First-principles data

crystal	symmetry	system	theory	remark	result
one Co adatom at the triangular-microfaceted B step of the Ru(0001) surface	-	-	transition-state theory on PBEsol	the same calculation in r2SCAN+rVV10 missed its lab check on barriers; the prefactor is assumed, and may be tenfold off	single-path rate of adatom descent at the step via atomic exchange at 25 °C 0.019 s⁻¹; single-path rate of adatom descent at the step via atomic exchange at 100 °C 14 s⁻¹; single-path rate of adatom descent at the step via atomic exchange at 250 °C 26000 s⁻¹; single-path rate of adatom descent at the step via atomic exchange at 400 °C 1.7e+06 s⁻¹
oxygen-vacancy–nitrogen complex near the interface of o-HfO<sub>2</sub>(100) grown on a-SiO<sub>2</sub>	-	0.3 Å into the orthorhombic HfO2 from interface 1	r²SCAN	one site in one model; includes a wider rearrangement of the stack; not checked against measurements	N binding energy at fixed charge state q = +2 (free-atom reference, positive = bound) 1.81 eV; N binding energy at fixed charge state q = +1 (free-atom reference, positive = bound) 4.09 eV
Si–Si bond oxidation in SiH(SiH<sub>3</sub>)<sub>2</sub>-SiH<sub>3</sub> (Si cluster model) by aqueous HO<sub>2</sub>⁻	-	2 further explicit waters, etchant at 1 mol/L, an alternative to the lowest path found, multistep oxidation	ωB97M-V/SMD//B3LYP-D4	this method missed its lab check	ΔG‡ at 25 °C (maximum rise in G from the reactants or any prior minimum) 59.5 kJ mol⁻¹
wurtzite GaN	P63mc	F on N's site next to Sc on Ga's site, net spin 1 μB at charge +1 and 0 μB at charge 0	DD-r²SCAN	one charge is never the lowest (negative U); it has rearranged away from the named sites	charge-state transition level (+1/0) referenced to the VBM 2.71 eV; charge-state transition level (+1/0) under the CBM 0.98 eV
sapphire (Al<sub>2</sub>O<sub>3</sub>)	-	As incorporated on the O sublattice (As<sub>O</sub>), neutral, 1 unpaired electron, 1e20 defects/cm³	r²SCAN + T-matrix and Boltzmann transport	this method missed its lab check; leaves out scattering by the defect's spin or reorientation	average defect scattering rate of 2 THz phonons from the force-constant difference alone 2.4 ns⁻¹; average defect scattering rate of 3 THz phonons from the force-constant difference alone 17 ns⁻¹; average defect scattering rate of 4 THz phonons from the force-constant difference alone 140 ns⁻¹; average defect scattering rate of 6 THz phonons from the force-constant difference alone 230 ns⁻¹; average defect scattering rate of 8 THz phonons from the force-constant difference alone 190 ns⁻¹; average defect scattering rate of 12 THz phonons from the force-constant difference alone 210 ns⁻¹
InP(110) surface carrying 2.7 adsorbed iodine atoms per nm², with no adsorbates beforehand	-	removal of one surface atom as PI3(g), 1.47 nm² cell	rev-vdW-DF2//r²SCAN+rVV10	not checked against measurements; a rebuilt layer, which a real surface needn't reach; an upper bound	energy of removal at the most favourable site found, using surface ligands where any are needed 4.18 eV
alpha-TeO<sub>2</sub>	-	Pb incorporated on the Te sublattice (Pb<sub>Te</sub>)	r²SCAN	this charge state isn't settled	Pb–O nearest-neighbour bond length for charge -2 2.31 Å; displacement of Pb from the lattice site in charge state -2 0.40 Å
(2×1) Si<sub>0.5</sub>Ge<sub>0.5</sub>(100) with one chlorine atom chemisorbed on each atom of the surface dimers	-	etch step Cl2(g) → Cl (held as an anion, near the surface but with no covalent bond to it) + Cl (on the site's neighbour Ge and the site's own Si), with the surface's Ge-Si (the named bond) parted (the first reaction of Cl2 near the Si-Ge dimer bond of (*Ge)2(*GeCl)SiCl), near the site: one Ge that starts bonded to Cl at 2.16, Si at 2.40, Si at 2.41 and Si at 2.46 Å, 1.22 nm² cell	r²SCAN+rVV10	one random arrangement of the alloy; so low a frequency is only rough	ν<sub>imag</sub>(TS) (lower bound) 82 cm⁻¹
amorphous In-Zn-O with In:Zn = 2:1	-	defect-free, quenched sample 5	r²SCAN ΔSCF	such values missed their lab check; a learned potential made the glass	shift in mean XPS binding energy difference (O 1s − In 3d), referenced to crystalline In<sub>2</sub>O<sub>3</sub> -0.08 eV; shift in mean XPS binding energy difference (O 1s − Zn 2p), referenced to crystalline ZnO -0.63 eV
3C-SiC	-	Fe incorporated on the Si sublattice (Fe<sub>Si</sub>), 3C polytype, charge 0, spin 2, about C3v symmetry, nucleus: Si with 4 C at 1.88 to 1.90 Å, 3.09 Å from the atom with the most spin, mean of 3 alike	DD-PBE0 on HSE06 geometries	may be spin-contaminated	atomic spin population (Voronoi partitioning) 0.015 electrons
Sn(NMe2)4 adsorbed on bare β-Si3N4(0001)	-	coverage 0.67 per nm², intact	ωB97M-V//r²SCAN+rVV10	not checked against measurements; the surface is metastable, as it has a lower form	E<sub>slab</sub>+ads − E<sub>slab</sub> − E<sub>ads</sub>,free -5.86 eV
pristine Pt(111)	-	ordered monolayer of the phosphonic acid C7H9O3P (R-PO(OH)2 → RPO3H* + ½ H2, R = benzyl), 5 molecules per nm², 2 per cell	r²SCAN+rVV10 on rev-vdW-DF2 geometries	not checked against measurements	SAM formation energy per molecule vs the unfunctionalized surface and gas-phase precursor (negative if exothermic) -1.15 eV; substrate workfunction (WF) before SAM deposition 5.83 eV
initial complex formed between Ta(CH<sub>3</sub>)<sub>3</sub>Cl<sub>2</sub> and HBr in the gas phase before protolytic cleavage to Ta(CH<sub>3</sub>)<sub>2</sub>BrCl<sub>2</sub> and CH<sub>4</sub>	-	singlet	ωB97X-D3(BJ)	-	length of the Ta–C bond that is cleaved in the reaction 2.14 Å; Mayer bond order for the tantalum–carbon bond that undergoes cleavage in the reaction 1.12; length of the H–Br bond that is cleaved in the reaction 1.42 Å; Mayer bond order for the hydrogen–bromine bond that undergoes cleavage in the reaction 0.95; Ta–Br distance (bond formed in the reaction) 4.13 Å; Mayer bond order of the Ta–Br bond formed in the reaction 0.06
wurtzite ZnO	P63mc	F on O's site next to a vacancy of Zn, net spin 1 μB at charge 0 and 0 μB at charge -1	r²SCAN	such values missed their lab check	ΔE<sub>rel</sub> at q = 0, initial geometry q = -1 0.26 eV; Huang–Rhys factor S for relaxation in charge state 0 from the geometry of charge state -1 4.9; ħΩ (charge 0, 0/-1 configuration coordinate) 26 meV; ΔE<sub>rel</sub> at q = -1, initial geometry q = 0 0.28 eV; Huang–Rhys factor S for relaxation in charge state -1 from the geometry of charge state 0 5.3; ħΩ (charge -1, 0/-1 configuration coordinate) 30 meV
aqueous-phase TS2 for Si-N bond dissociation of the silicon nitride cluster Si(NH<sub>2</sub>)<sub>2</sub>(OH)-NHSiH<sub>3</sub> by F⁻	-	6 further explicit waters, etchant at 1 mol/L, associative path; at this point: H transfer	B3LYP-D4/C-PCM	-	Si–N distance to the leaving group 1.912 Å; magnitude of the imaginary wavenumber 1023 cm⁻¹
ZrB<sub>2</sub>	P6/mmm	Sn<sub>i</sub> migration	r²SCAN	-	m_Sn, lowest-energy state 0 μ_B; defect relaxation volume in the ground state 32.2 Å³; minimum Sn-B distance in the ground state 2.13 Å; minimum Sn-Zr distance in the ground state 2.68 Å
polar orthorhombic (space group No. 29) Hf<sub>0.5</sub>Zr<sub>0.5</sub>O<sub>2</sub> co-substituted with Al (6.25% of cation sites) and Gd (6.25% of cation sites) plus compensating O-site vacancies (3.12% of O sites)	-	stress-free, one quasi-random Hf14Zr14Al2Gd2O62 cell, lowest unconstrained path found for polarization reversal in 32 formula units	HSE06 on r²SCAN+rVV10 geometries	not checked against measurements	ferroelectric switching barrier 55.1 meV per formula unit
hydroxylated α-cristobalite SiO<sub>2</sub>(101) (4.9 OH/nm², single silanols)	-	etch step (*O)SiCl3 + HCl(g) → *OH + SiCl4(g) (HCl breaking the last Si-O back bond; once the site has reacted with 2 HCl), 1.63 nm² cell	HSE06-D3(BJ)//r²SCAN+rVV10 with a ωB97M-V cluster correction	not checked against measurements	adsorption energy E<sub>ads</sub> before reaction (negative = exothermic) -0.49 eV; reaction energy from separated reactants to separated products 0.59 eV; energy of the adsorbed products relative to the separated reactants 0.13 eV; desorption energy of the gas-phase product 0.45 eV
amorphous In-Ga-O with In:Ga = 1:2	-	Ga atom (bonded to 4 O; to 5 O without the defect; 2.89 Å from the defect) at an O vacancy holding one H (charge +1; as H on metal; the missing O was bonded to 3 Ga; nearest metals Ga at 1.6 Å, Ga at 2.8 Å, Ga at 2.9 Å, In at 3.1 Å and Ga at 3.5 Å)	r²SCAN	such values missed their lab check; a learned potential made the glass; the sign means little, as η is near 1	⁷¹Ga quadrupole coupling constant (C_Q) -26.0 MHz; EFG asymmetry parameter η 0.91
Au segregant at the N-terminated Cu(111)/WC-type TaN(0001) coincidence interface	-	one solute atom per 0.66 nm², matched at 4:3 surface cells, rotated by 30°, TaN strained by -0.6% and -0.6%	r²SCAN	not checked against measurements; an idealized interface, with no sites tried inside the TaN; the fracture surfaces are metastable; the host has moments that may be an artifact	fracture-surface segregation energy of a solute from a substitutional site in bulk Cu to the TaN fracture surface, negative if bound -0.08 eV
bare bixbyite In2O3(111)	-	surface O atom (bonded to H and 3 In; 0.1 Å above the adsorbate-free surface's top heavy atom) beside reacted HCOOH (split into CHO2 (on In) and H (on O)), coverage 0.56 per nm²	r²SCAN+rVV10	other products may be lower	O–H bond length 0.96 Å; shortest O-In bond distance 2.26 Å; maximum bond distance r<sub>max</sub>(O–In) 2.33 Å
Σ5 (310) symmetric tilt grain boundary about the [001] axis in L12 Al<sub>3</sub>Sc, with Co substituting for Sc	-	1.89 solute atoms per nm²	PBEsol + Landauer transport	the same calculation in r2SCAN missed its lab check on pure metals' clean boundaries; may not be converged	increase in resistance-area product over the clean boundary 0.32 fΩ m²; resistance-area product 2.08 fΩ m²; mean reflection coefficient for electrons 54.7 %; Landauer conductance divided by cross-sectional area 0.2633 ×10¹⁵ S/m²
AlI3 adsorbed on Al-terminated Al3Ta(110) precovered with 8.6 CH3 per nm²	-	1.4 nm² cell	optB88-vdW//rev-vdW-DF2	the layer has a lower arrangement that the search missed; a rough estimate, and no saddle; the path's top lies elsewhere	energy required to push the molecule through the adsorbed layer, relative to the gas 2.09 eV
non-crystalline InGaZnO<sub>4</sub>	-	O atom (bonded to 2 In, 1 Ga and 1 Zn; 2.80 Å from the defect) at an O vacancy holding one H (charge -1; as H on metal; the missing O was bonded to 3 In; nearest metals In at 1.7 Å, In at 1.8 Å, In at 2.2 Å, Zn at 3.1 Å and In at 3.2 Å)	r²SCAN	not checked against measurements; a learned potential made the glass; it may ionize in a larger cell; metals trap two of the electrons, and in HSE06 such forms are almost never as stable as charge +1; without the cell's charged background, about 0.2 eV higher per unit of positive charge; with the core hole its sign may differ	initial-state O 1s core-level binding energy shift relative to the O average in the defect-free film -0.40 eV; initial-state chemical shift of the O 1s XPS binding energy from the same atom's defect-free value -0.09 eV